Computed values

NdCoSi (space group P4/nmm)
functional: r2SCAN
mean Bader basin volume (Nd): 22.8 Å³
mean Bader basin volume (Co): 13.6 Å³
mean Bader basin volume (Si): 20.8 Å³

K<sub>2</sub>CeNp<sub>2</sub>S<sub>6</sub> (space group C2/m, monoclinic)
functional: r2SCAN+rVV10
site moments (Ce): 0.64 μB
site moments (Np): 3.44 μB

Ti<sub>3</sub>Ta<sub>2</sub>Co<sub>2</sub> (space group C2/m, monoclinic)
functional: r2SCAN
sizes of spin moments (with spin-orbit coupling, Co): 0.55 μB
net spin moment (with spin-orbit coupling): 0.54 μB per formula unit

BaTiNb2O8 (space group C2/m)
functional: r2SCAN
mean Bader basin volume (Ba): 26.0 Å³
mean Bader basin volume (Ti): 6.8 Å³
mean Bader basin volume (Nb): 11.8 Å³
mean Bader basin volume (O): 17.4 Å³

Li₂CeF₆ (space group P3̄1m, no. 162)
functional: r2SCAN shifted to the HSE06 gap
onset of direct absorption at 1 per μm: 5.29 eV
calculated onset above band gap: 0.18 eV
onset of direct absorption at 10 per μm: 5.52 eV
direct absorption at 589 nm: 0.00 per μm
efficiency of an ideal solar cell 0.5 μm thick by direct absorption: 0.0 %

C<sub>4</sub>H<sub>7</sub>CuNO<sub>5</sub> (space group P2<sub>1</sub>/c, monoclinic)
functional: r2SCAN+rVV10
calculated least direct gap: 1.68 eV

KCrO2 (space group P63/mmc)
functional: r2SCAN+U
hole mass (in the ab plane): 3.6 m_e

RbAgMnCl<sub>5</sub> (space group C2/c, monoclinic)
functional: r2SCAN+U+rVV10
field gradient Vzz (Mn): -2.50 ×10²¹ V/m²
field gradient's asymmetry (Mn): 0.67
quadrupole coupling size (Mn): 20.0 MHz
highest NQR line (Mn): 5.58 MHz

Cs<sub>2</sub>U<sub>3</sub>MoO<sub>12</sub> (space group R-3m, rhombohedral)
functional: r2SCAN+U
formation energy: -2.87 eV/atom

TiPd<sub>4</sub>Sn (space group C2/m, monoclinic)
functional: r2SCAN
interband ε2 (0.5 eV): 68
interband ε2 (0.75 eV): 37
interband ε2 (1 eV): 40
interband ε2 (1.25 eV): 28
interband ε2 (1.5 eV): 26
interband ε2 (2 eV): 23

Y6CoCl10 (space group P-1)
functional: r2SCAN+rVV10
energy above hull: 0.0 meV/atom
cohesive energy: 4.79 eV/atom
density: 3.47 g/cm³

Tl<sub>3</sub>Pu<sub>2</sub>TiTe<sub>6</sub> (space group C2/m, monoclinic)
functional: r2SCAN+rVV10
hole mass (at 7° from the normal to the ab plane): 0.38 m_e
hole mass (along b): 0.58 m_e
hole mass (at 7° from a): 0.69 m_e

ReB2-type ruthenium diboride (space group P6<sub>3</sub>/mmc, hexagonal)
functional: r2SCAN
resistivity times mean free path along worst axis: 33.6 ×10⁻¹⁶ Ω m²

scheelite-type yttrium orthovanadate
functional: r2SCAN
bulk over shear modulus: 2.42
longitudinal sound speed: 7.10 km/s
transverse sound speed: 3.67 km/s
mean sound speed: 4.11 km/s
Debye temperature: 537 K
minimum lattice thermal conductivity: 1.5 W/(m K)

C30H30N8O6 (space group P-1)
functional: r2SCAN+rVV10
energy above hull: 223 meV/atom
cohesive energy: 4.99 eV/atom
density: 1.47 g/cm³

Rb<sub>2</sub>NaGaCl<sub>6</sub> (space group P-3m1, trigonal)
functional: r2SCAN+rVV10
distance to the next valence band: 0.04 eV

FrZn<sub>2</sub>Br<sub>5</sub> (space group P2<sub>1</sub>/m, monoclinic)
functional: r2SCAN+rVV10
field gradient Vzz (Fr): 9.90 ×10²¹ V/m²
field gradient's asymmetry (Fr): 0.71

La<sub>3</sub>Pt<sub>5</sub>Si (space group Imma, orthorhombic)
functional: r2SCAN
reflectance (450 nm): 49 %
reflectance (550 nm): 51 %
reflectance (633 nm): 52 %
reflectance (650 nm): 53 %

Li3UNp3S8 (space group R-3m)
functional: r2SCAN
sizes of spin moments (with spin-orbit coupling, U): 1.94 μB
sizes of spin moments (with spin-orbit coupling, Np): 3.45 μB
net spin moment (with spin-orbit coupling): 13.49 μB per formula unit

Sc<sub>2</sub>Nb<sub>4</sub>Al<sub>3</sub>C<sub>3</sub> (space group C2/c, monoclinic)
functional: r2SCAN
elastic constant (C11): 289 GPa
elastic constant (C12): 67.1 GPa
elastic constant (C13): 84.1 GPa
elastic constant (C22): 290 GPa
elastic constant (C23): 81.9 GPa
elastic constant (C33): 283 GPa

MgHf<sub>2</sub>Mo (space group P4/mmm, tetragonal)
functional: r2SCAN
bulk modulus: 93 GPa

ZrIn2 (space group I41/amd)
functional: r2SCAN
elastic constant (C11): 150 GPa
elastic constant (C12): 66.9 GPa
elastic constant (C13): 58.0 GPa
elastic constant (C33): 151 GPa
elastic constant (C44): 51.4 GPa
elastic constant (C66): 62.1 GPa

TiPdZn (space group P6<sub>3</sub>/mmc, hexagonal)
functional: r2SCAN
net magnetic moment: 0.00 μB/atom

C<sub>13</sub>H<sub>12</sub>Br<sub>2</sub>N<sub>4</sub>OZn (space group P-1, triclinic)
functional: r2SCAN+rVV10
electron density of states mass: 6.7 m_e
effective density of conduction states at 300 K: 4.3e+20 per cm³
distance to the next conduction band: 0.02 eV
hole mass: 6.0 m_e
hole density of states mass: 8.3 m_e
effective density of valence states at 300 K: 6e+20 per cm³